DFT results

Crystal; Symmetry; Functional; Remark; ΔHf [eV per atom]; lab value
Cs₄Pb₃GeSb₄; Cm, No. 8; PET-MAD-S 1.6+D3(BJ) (machine-learned potential); -; -0.43; -
LaNiGeN; P4/nmm, No. 129; optB88-vdW; doubtful: it includes the strain energy of another functional's geometry; -1.00; -
V₃Mo₂Ru; P4/mmm, No. 123; PET-OMat-S (machine-learned potential); -; -0.20; -
IrP₂; P2₁/c, No. 14; r²SCAN; -; -0.83; -
SnPt₂S₂Se₄; C2/m, No. 12; r²SCAN; doubtful: it includes the strain energy of another functional's geometry; -0.49; -
Ba₂BiSb₃O₈; Cm, No. 8; MACE-MPA-0+D3(BJ) (machine-learned potential); -; -2.01; -
HfTi₂SiO₈; Cmm2, No. 35; r2SCAN+D3(BJ); -; -3.27; -
Cu₂HgGeSe₃Te; Amm2, No. 38; r²SCAN; -; -0.25; -
TaMoN; R3m; BEEF-vdW; doubtful: it includes the strain energy of another functional's geometry; -0.42; -
RaCd2Sb2; P-3m1; r²SCAN; -; -0.64; -
HfZr₃Sb₂P₂; P3m1, No. 156; r²SCAN; -; -1.25; -
Zr₅AlPb₂; I4/mcm, No. 140; r2SCAN+rVV10; doubtful: it includes the strain energy of another functional's geometry; -0.47; -
CoNb₂Se₆; C2/m, No. 12; r2SCAN+rVV10; -; -0.71; -
Co₃B; I-42m, No. 121; HSE; doubtful: it includes the strain energy of another functional's geometry; -0.13; -
Zr₃Ni₄Si₂; P-62m, No. 189; GGA-PBEsol; -; -0.75; -
ZrNbTiGe₂; Cmmm, No. 65; GGA-PBEsol; -; -0.74; -
Zn₂HfSiO₆; R3, No. 146; LDA; doubtful: it includes the strain energy of another functional's geometry; -2.90; -
Ru₃Pd₃Al₅Ga; Cmm2, No. 35; GGA-PBEsol; -; -0.79; -
GaAl₂N₂P; P3m1, No. 156; WC; doubtful: it includes the strain energy of another functional's geometry; -0.72; -
Nb₃Zr₃GeSi₂; P-62m, No. 189; GGA-PBEsol; -; -0.53; -
Pd₃Cu₂Au₃; Amm2, No. 38; OFR2; doubtful: it includes the strain energy of another functional's geometry; -0.09; -
Al₅N₃As₂; C2, No. 5; SCAN; doubtful: it includes the strain energy of another functional's geometry; -0.94; -
PdCuAl₂; Fm-3m, No. 225; MACE-MPA-0 (machine-learned potential); -; -0.54; -
Sr₂IrCuO₆; I4/m, No. 87; GGA-PBEsol; not the ground state; -1.66; -
AuRhGeSe₄; Imma, No. 74; r²SCAN; -; -0.33; -
TiRu₃P₂; Pmc2₁, No. 26; HSE; doubtful: it includes the strain energy of another functional's geometry; -0.98; -
Ta4Mo3; C2/m; HSE; doubtful: it includes the strain energy of another functional's geometry; -0.20; -
KMnCl3; P4/mbm; HSE; not the ground state; -1.79; KMnCl3 (phase not stated): formation enthalpy -223.4 kcal/mol (298 K, solution calorimetry)
HfAg; P4/nmm; r²SCAN; -; -0.11; -
PtCu4Ga; P-3m1; SG4; doubtful: it includes the strain energy of another functional's geometry; -0.17; -
Pt6Ag2Zn; Fmmm; MACE-MPA-0 (machine-learned potential); -; -0.10; -
LaBi₃; I4/mmm, No. 139; r2SCAN+SOC; doubtful: it includes the strain energy of another functional's geometry; -0.58; -